Simulation summary

Calculations on the (0001) PbMg(CO<sub>3</sub>)<sub>2</sub> surface (R-3) with r2SCAN+rVV10 yield a surface energy γ of 0.58 J m-2. Calculations on BaMg<sub>10</sub>Ag<sub>2</sub> (Fmmm) with anisotropic Eliashberg theory in r2SCAN yield a superconducting transition temperature from anisotropic Eliashberg theory in r2SCAN, including any correction for spin-orbit coupling of 0.1 K. With DFT (r2SCAN), we obtain for Fe<sub>5</sub>Ga<sub>2</sub>Si (C2/m) a volume per atom of 12.3 Å3/atom. Calculations on La<sub>3</sub>InSe<sub>6</sub> (Cmc2<sub>1</sub>) (temperature: 300) with Boltzmann equation in PET-MAD, on a structure that the potential relaxed and DFT didn't yield a directionally averaged lattice contribution to the thermal conductivity at 300 K (MLFF + BTE) of 1.65 W/m·K, a lattice contribution to the thermal conductivity at 300 K, maximum over all directions (Boltzmann transport, machine-learnt potential) of 1.85 W/m·K, a lowest directional lattice thermal conductivity at 300 K from the Boltzmann transport equation with a machine-learning interatomic potential of 1.38 W/m·K, a highest-to-lowest directional ratio of lattice thermal conductivity κ<sub>l</sub> at 300 K obtained by solving the BTE with a machine learning potential (MLP) of 1.34, a MLIP-BTE average κ<sub>lat</sub> at 300 K with no isotope scattering of 1.66 W/m·K and an avg. phonon linewidth/frequency (300 K, BTE, ML potential) of 1.66 %.